Calculated properties

r2SCAN+rVV10, averaged at 300 K run on Hg2GeSe4 (I-4) finished: ⟨mh*⟩ = 0.67 m_e
DFT-r2SCAN run on hexagonal K₆CdO₄ (P6₃mc, hexagonal) finished: crystal density = 3.18 g/cm3, signed distance to the hull of all other phases (positive above) = -28 meV/atom, cohesive energy (E_coh) = 2.86 eV atom⁻¹
self-consistent phonons (a learned potential corrected by r2SCAN, on DFT's structure as the potential relaxed it when warm) run on tetragonal cesium tantalate (P4mm, tetragonal), temperature: 300 finished: static ω_min in the supercell (SCPH, r2SCAN-corrected ML potential, T = 300 K) = 34 1/cm, SCPH static frequency of the lowest cell-doubling phonon at 300 K with an r2SCAN-corrected MLIP = 42 1/cm, static SCPH frequency of the lowest zone-center optical mode at 300 K using an r2SCAN-corrected MLIP = 75 1/cm, static ω of the lowest optical phonon at Γ (if polar, T = 300 K, SCPH, r²SCAN-corrected ML potential) = 75 1/cm, anharmonicity measure σ at 300 K from SCPH with an r2SCAN-corrected potential = 0.21, volume at 300 K from SCPH with an r2SCAN-corrected machine-learned potential = 18.31 Å³ per atom
r2SCAN+rVV10 run on Cs2SiTe4 (C2/m) finished: orientation-averaged dn/dp = 98.70 10⁻³ per GPa, maximum acousto-optical figure of merit n⁶p²/(ρv³) for longitudinal sound waves = 358.98 10⁻¹⁵ s³/kg, maximum Brillouin figure of merit n⁷p²/(ρv) = 4853.1 10⁻⁹ m² s/kg
DFT-r2SCAN run on SrY3Te4 (Pm-3m) finished: photon-energy span of the optically clear window above the lowest-lying plasmon mode = 0.00 eV, spectral width of the hyperbolic region = 0.00 eV, CIE 1976 a,b chroma = 41, CIELAB L* = 36, a* value = 36, b* (yellowness/blueness) = -20
DFT-r2SCAN run on tetragonal ordered Mg₀.₄Zn₀.₆Pd (P4/mmm, tetragonal) finished: formation energy per atom = -0.64 eV atom⁻¹
DFT-HSE06 run on CaSnN2 (R-3m) finished: formation energy per atom = -0.42 eV atom⁻¹
DFT-r2SCAN run on BaI2F (P4/nmm) finished: lowest principal plasma energy = 0.00 eV, solar absorptance of a flat surface = 46 %, negative of the ratio of the real to the imaginary part of the permittivity at 633 nm = 3.05, R at 633 nm = 62 %, daylight transmittance at a film thickness of 10 nm = 97 %